Formula & Symmetry & Case & Functional & Remark & Paramagnet's power factor at 600 K by DMFT [μW/(cm K²)] \\
\hline
Al$_2$Co$_4$MnSc & P4/mmm, no. 123 & double counting: fixed, bands: r2scan, kelvin: 600 & r2SCAN+DMFT at 600 K with a fixed double counting & sensitive to the assumed scattering & 3.7 \\